DFT results

We ran transition-state theory on r²SCAN+rVV10 with PBEsol's prefactor on an isolated Mo adatom at the A-type step (square microfacet) of Pd(111) (remark: this method missed its lab check on barriers; the adatom is metastable, as it's lower once it enters or rearranges the surface; functionals disagree on its spin; the slab's magnetism may be an artefact) and found that its rate per path of descending the step by a hop (25 °C) is 0.20 s⁻¹, its rate per path of descending the step by a hop (100 °C) is 96 s⁻¹, its rate per path of descending the step by a hop (250 °C) is 110000 s⁻¹ and its rate per path of descending the step by a hop (400 °C) is 5.4e+06 s⁻¹.